Calculated properties

chalcopyrite BeCN₂ (space group I4̄2d) by MPB, on r²SCAN with the gap of HSE06 -> minimum wavelength for anomalous GVD in a waveguide 412 nm
CdRh₂S₄ (space group Fd3̄m) by DFT (r2SCAN) -> electronic contribution to the dielectric constant from r2SCAN 11.43